Crystal; Space group; Method; Remark; Result; experimental value
RbFeIrAs2; I-4m2, No. 119; DFT-r2SCAN; -; "highest Γ-point phonon frequency of the simulation cell 275.0 cm-1; max. atomic spin moment ms 1.985 μ_B; RbIr2As2–RbFe2As2 mixing energy (I4/mmm endmembers as reference) 12.52 meV atom⁻¹"; -
LaLuS2; R-3m, No. 166; PBEsol+SOC; -; "density of states within about 0.2 eV of the Fermi energy 0.453 states/eV per atom; average vF 6.117 10⁵ m/s"; -
La2O3; R-3; DFT-r2SCAN; -; ΔHf -3.58 eV per atom; La2O3 (hexagonal, P-3m1): formation enthalpy = -1794.2 kJ/mol
RbCdYBr3Cl3; P1, No. 1; DFT (LDA); doubtful: it includes the strain energy of another functional's geometry; ΔHf -1.89 eV per atom; -